{"compound": "ScLa3Te4", "space_group": "#65", "method": "r2SCAN+rVV10", "permittivity at 633 nm (ε1)": 0.37, "permittivity at 633 nm (ε2)": 3.5}
{"compound": "Au5Mg", "space_group": "#189", "method": "r2SCAN", "electrons per atom (filled shells, Au 5d)": 9.8, "band centre from the Fermi level (filled shells, Au 5d) [eV]": -4.51}
{"compound": "AlAuSc2", "space_group": "#123", "method": "r2SCAN", "reflectance (450 nm) [%]": 47, "reflectance (550 nm) [%]": 52, "reflectance (633 nm) [%]": 57, "reflectance (650 nm) [%]": 57}
{"compound": "PtS2", "space_group": "R-3m", "method": "r2SCAN+rVV10", "electrons per atom (filled shells, Pt 5d)": 8.2, "band centre from the valence band top (filled shells, Pt 5d) [eV]": -3.99, "electrons per atom (filled shells, S 3p)": 4.4, "band centre from the valence band top (filled shells, S 3p) [eV]": -3.32}
{"compound": "PuAgH2Br8", "space_group": "#2", "method": "r2SCAN+rVV10", "magnetisation [T]": 0.10}
{"compound": "Al3Sc5Y", "space_group": "#193", "method": "r2SCAN", "bulk modulus [GPa]": 69}
{"compound": "ZnCu14Pt", "space_group": "#38", "method": "r2SCAN", "electrons per atom (filled shells, Pt 5d)": 9.3, "band centre from the Fermi level (filled shells, Pt 5d) [eV]": -3.68, "electrons per atom (filled shells, Cu 3d)": 9.8, "band centre from the Fermi level (filled shells, Cu 3d) [eV]": -2.93, "electrons per atom (filled shells, Zn 3d)": 10, "band centre from the Fermi level (filled shells, Zn 3d) [eV]": -7.66}
{"compound": "Ca3B2N4", "space_group": "#64", "method": "r2SCAN", "electrons per atom (filled shells, B 2p)": 1.5, "band centre from the valence band top (filled shells, B 2p) [eV]": -3.08, "electrons per atom (filled shells, N 2p)": 4.5, "band centre from the valence band top (filled shells, N 2p) [eV]": -2.31}
{"compound": "SnTl2Cl5F", "space_group": "#107", "method": "r2SCAN+rVV10", "electron density of states mass [m_e]": 0.51, "effective density of conduction states at 300 K [per cm³]": 9.2e+18, "distance to the next conduction band [eV]": 3.41, "hole mass [m_e]": 0.84, "hole density of states mass [m_e]": 0.86, "effective density of valence states at 300 K [per cm³]": 2e+19}
{"compound": "Ga2Au3", "space_group": "#62", "method": "r2SCAN", "mean Bader basin volume (Au) [Å³]": 21.1, "mean Bader basin volume (Ga) [Å³]": 13.4}
{"compound": "Zn3Mg6Ba2", "space_group": "#189", "method": "r2SCAN", "states at the Fermi level per eV per atom of its element (Ba 5d)": 1.85, "states at the Fermi level per eV per atom of its element (Zn 3d)": 0.006}
{"compound": "PtAg2Au6", "space_group": "C2/m", "method": "r2SCAN", "electrons per atom (filled shells, Pt 5d)": 9.2, "band centre from the Fermi level (filled shells, Pt 5d) [eV]": -2.41, "electrons per atom (filled shells, Ag 4d)": 9.9, "band centre from the Fermi level (filled shells, Ag 4d) [eV]": -4.59, "electrons per atom (filled shells, Au 5d)": 9.8, "band centre from the Fermi level (filled shells, Au 5d) [eV]": -4.28}